Computed values

- the gas-phase reaction Mo(PhEt)(CO)3 → Mo(PhEt)(CO)2 + CO, PhEt: ethylbenzene: a collision-limit estimate on CCSD(T)//PBE0-D3(BJ) (remark: not checked against measurements) log₁₀ of the upper-bound high-pressure-limit rate coefficient in s⁻¹ at 200 °C -5.1, log₁₀ of the upper-bound high-pressure-limit rate coefficient in s⁻¹ at 300 °C -1.0, log₁₀ of the upper-bound high-pressure-limit rate coefficient in s⁻¹ at 400 °C 1.8
- molybdenum mononitride (No. 62), neutral N vacancy (V$_{\mathrm{N}}$), μ_N taken from the elemental phase: r2SCAN+rVV10 on rescaled r2SCAN geometries (remark: not checked against measurements; the defect's cell may have distorted, which slightly raises its energy) ΔE$_f$ 2.32 eV
- CH$_3$C(CH$_2$)NH$_2$_ads → CH$_3$C(CH)NH$_2$_ads + H_ads on silicon-terminated CoSi$_2$(111): harmonic transition-state theory on RPBE//rev-vdW-DF2 decadic logarithm of the forward rate coefficient in s⁻¹ at 200 °C 7.1, decadic logarithm of the forward rate coefficient in s⁻¹ at 300 °C 8.1, decadic logarithm of the forward rate coefficient in s⁻¹ at 400 °C 8.9, log10 of the reverse rate coefficient in s⁻¹ per surface site at 300 °C, for unit coverages of the reacting species 7.6, log10 of the reaction probability per incident gas molecule at 300 °C -6.4
- gaseous GeH3(NHMe), name: (methylamino)germane: binary-encounter-Bethe (BEB) theory on Hartree-Fock orbitals with an ωB97M-V threshold (remark: not checked against measurements) k$_{ion}$ (Maxwellian electrons, k$_{BT}$ = 2 eV) 2.8e-16 m³/s, k$_{ion}$ (Maxwellian electrons, k$_{BT}$ = 3 eV) 2.1e-15 m³/s, k$_{ion}$ (Maxwellian electrons, k$_{BT}$ = 5 eV) 1.3e-14 m³/s, k$_{ion}$ (Maxwellian electrons, k$_{BT}$ = 10 eV) 6.9e-14 m³/s
- adsorbate-free Mo(110), O atom (bonded to 3 Mo of the surface) of reacted SOCl2 (split into S (on Mo), O (on Mo) and 2 × Cl (on Mo)), coverage 0.89 × 10¹⁴ cm⁻²: r2SCAN ΔSCF on r2SCAN+rVV10 geometries (remark: other products may be lower) O 1s BE (vs. E$_F$, one-point calibration to experiment) 530.20 eV
- amorphous InGaZnO4 (cooled at 270 K/ps), O atom (neighbours Ga at 1.90 Å (which has 5 O), Zn at 1.98 Å (4 O), Zn at 2.05 Å (4 O), In at 2.19 Å (5 O)), defect-free, quenched sample 1, 1 eV broadening, energy scale calibrated to ZnO's measured peak: r2SCAN with half a core hole (remark: not checked against measurements; a learned potential made the glass) O K-edge XAS peak cross-section (1st of 3 peaks) 1.06 Mb, σ$_{peak}$ (O K-edge, 2nd of 3 peaks) 1.17 Mb, photoabsorption cross-section σ at the 3rd of 3 O K-edge peaks 1.08 Mb
- ScCl$_2$ + Br channel of gas-phase ScCl$_2$Br dissociation: PBE0-D3(BJ)//ωB97X-D3(BJ) (remark: not checked against measurements) bond dissociation energy at 0 K 4.55 eV
- clean (10$\bar{1}$0)-oriented slab of wurtzite ZnO, reaction Zn(tfac)* + Htfac(g) → Zn(tfac)2* + H* (on O) (tfac = trifluoroacetylacetonate) at a top Zn atom (originally bonded to 3 O), lateral cell area of 1.34 nm²: RPBE//r2SCAN+rVV10 (remark: not checked against measurements; a state may be metastable; crowded by its periodic images) reaction energy of ligand uptake -0.20 eV
- a-Si$_2$N$_2$O surface with 1.7 NH$_2$ nm⁻², 3.4 OH nm⁻² and 3.4 NH nm⁻², reaction O-H* + Si3H8 → O-SiH2(SiH3)* + SiH4, lateral cell area 1.18 nm², under 10 Pa of gas: transition-state theory on HSE06-D3(BJ)//r2SCAN+rVV10 (remark: r2SCAN+rVV10 missed its lab check on sticking probabilities; its edge-sharing tetrahedra may be unusually reactive; one patch of a glass that a learned potential made; the slab has a lower form; with estimated vibrations) log10 of the rate constant from the adsorbed state in s⁻¹ at 250 °C -2.8
- gas-phase reaction GaHF2 → GaHF + F: CCSD(T)//PBE0-D3(BJ) (remark: not checked against measurements) bond dissociation enthalpy, ΔH_298 536.4 kJ/mol
- wurtzite-structure GaN with 8.33% of its cation sites occupied by Gd, cell and ions relaxed to zero stress, single Ga$_{44}$Gd$_4$N$_{48}$ SQS cell: DFT (LDA) (remark: the same calculation in HSE06 missed its lab check; 4f levels left out) computed E$_{gap}$ (counting any defect levels) 2.04 eV
- the C54 TiSi2(001) / about 10 Å of melt-quenched TiN / C54 TiSi2(001) junction, the lowest in energy of 3 small samples, listed from the bottom up, close-packed rows parallel, with a the shortest axis and c the longest: DFT-r2SCAN (remark: a learned potential made the glass) average Bader charge per N atom in the interlayer -1.77 e, average Bader charge per Ti atom in the interlayer 1.65 e
- free-standing (111) slab of polar orthorhombic (Pca21) ZrO$_2$ with 5 cation layers, polar c axis, bare surfaces: PBEsol on r2SCAN+rVV10 geometries (remark: not checked against measurements; includes the effect of the field from its faces' net charge) surface excess energy per unit area relative to the parent crystal, averaged over both sides 1.291 J/m2, E$_{rel}$ (reference: bulk monoclinic P21/c) 421.0 meV per cation
- TiO$_2$:Y,H (rutile, 1 Y_Ti + 1 H_i in 16 f.u.), lowest-energy arrangement identified, unstressed, P1, a ≤ b in the ideal rutile setting, single-domain constant-strain response at 0 K: r2SCAN+rVV10 with PBEsol's Born charges and ε∞ (remark: this method missed its lab check; the rutile cell can't hold a distortion that may lower it; the cell is polar, so this may be a frozen ferroelectric's response; undoped rutile TiO2 comes out much too soft) mean static dielectric constant ε$_0$ 230, static dielectric tensor component ε$_{aa}$ 183, b-axis static k value 224, static permittivity parallel to the c axis 282
- aluminium nitride, substitutional Re impurity at the Al site (Re$_{\mathrm{Al}}$), charge state +2, 2 unpaired electrons, free-carrier scattering neglected, directionally averaged: r2SCAN + T-matrix and Boltzmann transport (remark: this method missed its lab check on dopants that give free carriers; the defect's scattering is probably a little low; leaves out scattering by the defect's spin or reorientation) defect concentration for a 10% reduction in lattice thermal conductivity at 300 K 1.4e+18 cm⁻³, defect concentration for a 50% reduction in lattice thermal conductivity at 300 K 3.1e+19 cm⁻³
- metallic silver (No. 225), glide on (001) with slip vector 1/2[110]: LDA on r2SCAN geometries (remark: not checked against measurements) γ$_{us}$ (normal relaxation only) 569 mJ/m²